DFT results

| Formula | Case | Functional | Remark | Net s spin on the atom (in its PAW sphere) [electrons] | Net p spin on the atom (in its PAW sphere) [electrons] | Net d spin on the atom (in its PAW sphere) [electrons] |
|---|---|---|---|---|---|---|
| amorphous InGaZnO4 (cooled at 3 K/ps) | In atom (neighbours O at 2.05, 2.15 and 2.33 Å; nearest metal Ga at 3.20 Å; 1.7 Å from the defect) with the most spin in its sphere at an O vacancy (charge +1; the missing O was bonded to 1 In, 1 Ga and 2 Zn; nearest metals In at 1.7 Å, Ga at 2.0 Å, Zn at 2.3 Å, Zn at 2.6 Å and Ga at 3.5 Å) | DFT-r2SCAN | a learned potential made the glass; this form is never the stable one in HSE06 | 0.200 | 0.113 | -0.007 |